Computed values

Calculations on a (010)-oriented surface of Cd3Hg2S2Te3 (Cm) (4.4 Å thick film) with r²SCAN yield an electron affinity of 3.67 eV.
With HSE06+D3, we obtain for a 2D slab of MgTe (R-3m) (thickness of 3 layers) an electron affinity of 2.99 eV.
With PBEsol, we obtain for a (010)-oriented surface of Ga3Al2As3Sb2 (Cm) (8.3 Å thick film) an electron affinity of 4.15 eV.
Calculations on a sheet of InAlCl6 (C2) (1 layer) with HISS yield an electron affinity of 3.37 eV.
With sX-LDA, we obtain for a (100)-oriented surface of Al5PAsSb3 (Imm2) (8.4 Å thick film) an electron affinity of 4.29 eV.
Calculations on a (100)-oriented surface of Ba2HfS2Se2 (I4/mmm) (12.3 Å thick film) with r²SCAN+rVV10 yield an electron affinity of 3.57 eV.
Calculations on the (010) surface of BaO6Cl2 (Fdd2) (6.7 Å film) with r²SCAN yield an electron affinity of 1.56 eV.
With sX-LDA, we obtain for a (100) film of BaZrN2 (about 10 Å thick, with Ca for the outermost Ba) an electron affinity of 1.94 eV.
With PBEsol, we obtain for a (10-10)-oriented surface of beta-Na2ThF6 (10.4 Å thick film) an electron affinity of 1.38 eV.
Calculations on a 2D slab of ZrPt2S2Se4 (Cm) (1L nanosheet) with HSE06+D3 (remark: doubtful) yield an electron affinity of 4.52 eV.
Calculations on a (010)-oriented surface of Si (C2/m) (7.7 Å layer with hydrogen surface passivation) with HISS yield an electron affinity of 2.83 eV.
Calculations on a (0001)-oriented surface of Bi2Se3 (R-3c) (13.0 Å thick film) with r²SCAN yield an electron affinity of 3.82 eV.
With r²SCAN, we obtain for a (010)-oriented surface of K2Ag2GeSe4 (Fddd) (6.8 Å thick film) an electron affinity of 3.08 eV.
With HSE06, we obtain for the (110) surface of BaSr3S4 (P4/mmm) (12.2 Å film) an electron affinity of 1.63 eV.
Calculations on a (11-20)-oriented surface of CsNiBr3 (P63/mmc) (14.8 Å thick film) with HISS yield an electron affinity of 3.26 eV.
With optB88-vdW, we obtain for a (11-20)-oriented surface of RbBrF2 (R-3m) (6.8 Å thick film) an electron affinity of 2.96 eV.
Calculations on a (001)-oriented surface of GaAl4N5 (Immm) (7.2 Å thick film) with HSE06 yield an electron affinity of 3.38 eV.
Calculations on a 2D slab of W3Mo2S10 (Cm) (1L nanosheet) with HSE06+D3(BJ) yield an electron affinity of 4.01 eV.
With PBEsol+D3(BJ), we obtain for a (010)-oriented surface of CsAgSe4 (P212121) (8.9 Å thick film) (remark: doubtful: the cell's symmetry or starting geometry may have kept it from a lower structure) an electron affinity of 3.67 eV.
Calculations on a (110)-oriented surface of beta-RbCrCl3 (C2/m) (12.0 Å thick film) with r²SCAN (remark: not the ground state) yield an electron affinity of 2.72 eV.
With r²SCAN+SOC, we obtain for the (11-20) surface of FrZnAs (P-6m2) (4.2 Å film) an electron affinity of 1.41 eV.
With PBEsol, we obtain for a (100)-oriented surface of Cs3VO2S2 (Imm2) (9.8 Å thick film) an electron affinity of 2.56 eV.
With r²SCAN, we obtain for the (100) surface of MgHg2S3 (Cmc21) (18.4 Å film) an electron affinity of 4.61 eV.
With HSE06, we obtain for a (010)-oriented surface of InAlS2 (Ima2) (9.0 Å thick film) an electron affinity of 2.84 eV.
Calculations on the (001) surface of Ca2RhF8 (C2/m) (12.7 Å film) with r²SCAN yield an electron affinity of 6.28 eV.
Calculations on the (001) surface of MnGeO3 (C2/c) (10.3 Å film) with LDA (remark: not the ground state) yield an electron affinity of 4.60 eV.
With LDA, we obtain for a (11-20)-oriented surface of InAl3BAs5 (R3m) (5.9 Å thick film) an electron affinity of 4.78 eV.
With TASK, we obtain for a (001)-oriented surface of K2VBr6 (C2/m) (11.8 Å thick film) an electron affinity of 5.60 eV.
With HSE06+D3, we obtain for a 2D slab of BaSbSe2F (P21/c) (1L nanosheet) an electron affinity of 3.91 eV.
With r²SCAN, we obtain for a (110)-oriented surface of LiAuS2 (C2/m) (12.6 Å thick film) an electron affinity of 4.99 eV.
Calculations on the (100) surface of Cd4ZnSeTe4 (I-4m2) (4.5 Å film) with r²SCAN yield an electron affinity of 3.43 eV.
Calculations on a (010)-oriented surface of Zn2HfO4 (Pbam) (4.8 Å thick film) with r²SCAN yield an electron affinity of 2.67 eV.